Simulation summary

compound & space group & system & functional & remark & electron affinity [eV] & experiment \\
\hline
ordered Cs0.5Rb0.5HCl2(100) surface & #97 & 10.7 Å thick & DFT-HSE06 & - & 1.33 & - \\
GeTe & #156 & two-dimensional (2D) nanosheet, thickness 1 layer & HSE03+SOC & doubtful: this k-mesh is coarse for a metal & 3.46 & GeTe (R3m): electron affinity = 4.2 eV (2e+20 carriers per cm³, from Al-Al2O3-GeTe junction, tunnelling) \\
WTe2 & - & Se substituting for Te in a sheet, 7.14% Se & DFT (LDA) & doubtful & 3.91 & - \\
CaMnCl4 & - & two-dimensional (2D) nanosheet & HISS & - & 2.49 & - \\
Sr2LuNbO6 double perovskite(010) surface & - & 11.6 Å thick & DFT-r2SCAN & - & 2.44 & - \\
alpha-Li2IrO3(010) surface & #12 & 12.6 Å thick & r²SCAN+rVV10 & - & 5.29 & - \\
CaCoF4 & I41/a & (001) surface, 10.9 Å film & PBEsol+U & - & 3.25 & - \\
Sb2Te5 & #12 & two-dimensional (2D) nanosheet, 3 layers thick & MS-PBEl & - & 4.40 & - \\